{"compound": "amorphous Si3N4 with 4.3 NH2 and 4.3 NH per nm²", "system": "HfCl4 adsorbed on a full inhibitor layer of butyltrihydroxysilane (bound by Si(nBu)(OH)3 + NH2* → SiC4H11O3* + NH3; 3.4 per nm²), less one molecule per cell,, 1.16 nm² cell, gas at 10 Pa", "method": "transition-state theory on HSE06-D3(BJ)//r2SCAN+rVV10", "remark": "not checked against measurements; one patch of a glass that a learned potential made; the reference layer relaxed to a lower form; the slab has a lower form; with estimated vibrations", "log₁₀ of the equilibrium fractional surface coverage of the undissociated molecule at 250 °C, reactions excluded": 0.0}